First-principles data

hydroxylated wurtzite ZnO(0001) surface with 5.6 OH per nm² in bridge sites, surface Zn atom (bonded to 4 O; 1.2 Å below the adsorbate-free surface's top heavy atom; one of 4 alike) beside reacted Si2Cl6 (split into Cl5Si2 (on O) and Cl (on Zn)), coverage 0.92 per nm²; r²SCAN ΔSCF on r²SCAN+rVV10 geometries (remark: its lab check passed, but had no case like this; the slab has an unscreened polarization field; other products may be lower); Zn 2p3/2 XPS shift due to final-state effects, measured from the substrate's own peak 0.16 eV